Simulation summary

Crystal; Functional; Remark; Adatom binding energy relative to the free atom (negative = bound) [eV]
a single Ir adatom on bare GaN(10-10); PBEsol; the same calculation in r2SCAN+rVV10 missed its lab check on metal adatoms; -4.204
single Ru adatom on a pseudomorphic Ru monolayer on Ir(111); RPBE; "the same calculation in r2SCAN+rVV10 missed its lab check on metal adatoms; the added element's arrangement is assumed"; -5.158
isolated Au adatom on clean Ta-terminated θ-TaN(0001); r²SCAN+rVV10; "this method missed its lab check on metal adatoms; the program warned about an electronic state; the slab's magnetism may be an artefact"; -4.724
a single Ru adatom on two layers of pseudomorphic Pt on Ru(0001); r²SCAN+rVV10; "this method missed its lab check on metal adatoms; the adatom is metastable, as it's lower once it enters or rearranges the surface; the added element's arrangement is assumed"; -4.547
a single Mo adatom on Cu(111) with Ti in a quarter of its top layer; PBEsol; "the same calculation in r2SCAN+rVV10 missed its lab check on metal adatoms; the added element's arrangement is assumed"; -3.789
single Cu adatom on 4H-SiC(0001), with one H on each top Si atom; r²SCAN+rVV10; this method missed its lab check on metal adatoms; -0.744
single Co atom adsorbed on a pseudomorphic Cu single layer on Co(0001); RPBE; "the same calculation in r2SCAN+rVV10 missed its lab check on metal adatoms; the added element's arrangement is assumed"; -2.490
a single Ir adatom on W(110); RPBE; the same calculation in r2SCAN+rVV10 missed its lab check on metal adatoms; -7.085
N monomer on monolayer MoS2; rev-vdW-DF2; "not checked against measurements; the adatom is metastable, as it's lower once it enters or rearranges the surface"; -1.461
single Cu atom adsorbed on clean TiN(100); r²SCAN+rVV10; "this method missed its lab check on metal adatoms; the program warned about an electronic state"; -1.926
single Mo adatom on the Nb(110) surface; r²SCAN+rVV10; this method missed its lab check on metal adatoms; -4.362
isolated Cu_ad on pseudomorphic Cu_2ML/Rh(111); r²SCAN+rVV10; "this method missed its lab check on metal adatoms; the program warned about an electronic state; the slab's magnetism may be an artefact; the added element's arrangement is assumed"; -3.165
a single Ru adatom on bare TaC(100); r²SCAN+rVV10; this method missed its lab check on metal adatoms; -4.565
single Au adatom on the Mo(110) surface; r²SCAN+rVV10; this method missed its lab check on metal adatoms; -4.145
single Mo adatom on the Ta_0.75Sn_0.25 top layer of Ta(110); r²SCAN+rVV10; "this method missed its lab check on metal adatoms; the added element's arrangement is assumed"; -4.125
Re(0001) with a single Re adatom; r²SCAN+rVV10; this method missed its lab check on metal adatoms; -6.212
single Rh atom adsorbed on clean InP(110); r²SCAN+rVV10; "this method missed its lab check on metal adatoms; it lies within the top layers, so is no ordinary adatom"; -4.277
single Ag adatom on the Pt(111) surface; RPBE; the same calculation in r2SCAN+rVV10 missed its lab check on metal adatoms; -2.111
isolated S adatom on graphene; rev-vdW-DF2; not checked against measurements; -0.770
a single Ir adatom on bare RuAl(110); RPBE; the same calculation in r2SCAN+rVV10 missed its lab check on metal adatoms; -5.345
single Ir adatom on bare CoSi2(111), ending in a Si-Co-Si trilayer; rev-vdW-DF2; the same calculation in r2SCAN+rVV10 missed its lab check on metal adatoms; -7.922
single Ir atom adsorbed on bare Ge(100) in the p(2×2) asymmetric-dimer reconstruction; HSE06+D3(BJ)//r²SCAN+rVV10; "the same calculation in r2SCAN+rVV10 missed its lab check on metal adatoms; the adatom is metastable, as it's lower once it enters or rearranges the surface"; -5.222
single Co atom adsorbed on clean MgO(100); rev-vdW-DF2; the same calculation in r2SCAN+rVV10 missed its lab check on metal adatoms; -1.316
a single Al adatom on Al(111) with In in a quarter of its top layer; RPBE; "the same calculation in r2SCAN+rVV10 missed its lab check on metal adatoms; the added element's arrangement is assumed"; -2.628